Task: estimate the one-shot HSE06 on r²SCAN+rVV10 orbitals and geometries result for a Pca2_1 HfO<sub>2</sub> (101) slab in vacuum (8 cation layers) (polar axis c, in-plane lattice relaxed, with areas as cut, with 1 × (OH⁻ added on the positive face and H⁺ added on the negative face) per 36 Å² cell) (remark: not checked against measurements).
Answer: surface energy (mean of both faces, relative to the crystal and free H2O at 0 K) 1.17 J/m2, energy relative to the bulk monoclinic (P21/c) phase and free H2O at 0 K 404.5 meV per cation and energy of the crystal that it was cut from relative to the bulk monoclinic (P21/c) phase 71.9 meV per cation

Q: What does one-shot HSE06 on r²SCAN+rVV10 orbitals and geometries give for an isolated slab with 8 metal-atom layers built from bulk P21/c ZrO<sub>2</sub> in the (-101) orientation (35 Å² surface cell, 3 HF added to each of the top and bottom faces) (remark: not checked against measurements)?
A: The surface energy (mean of both faces, relative to the crystal and free HF at 0 K) is -0.95 J/m2, the energy relative to the bulk monoclinic (P21/c) phase and free HF at 0 K is -262.0 meV per cation and the energy change from the bare film (per HF taken up, negative if favorable) is -1.705 eV.

Q: What does PBEsol on r²SCAN+rVV10 geometries give for a Pca2_1 Hf<sub>0.5</sub>Zr<sub>0.5</sub>O<sub>2</sub> (100) slab in vacuum (6 cation layers) (spontaneous polarization along c, Hf/Zr/Hf/Zr plane sequence, top and bottom surfaces each with 2 NH<sub>3</sub> added per 26 Å²) (remark: not checked against measurements)?
A: The surface energy (mean of both faces, relative to the crystal and free NH3 at 0 K) is 0.45 J/m2, the energy relative to the bulk monoclinic (P21/c) phase and free NH3 at 0 K is 173.2 meV per cation, the energy of the crystal that it was cut from relative to the bulk monoclinic (P21/c) phase is 55.2 meV per cation and the energy change from the bare film (per NH3 taken up, negative if favorable) is -0.874 eV.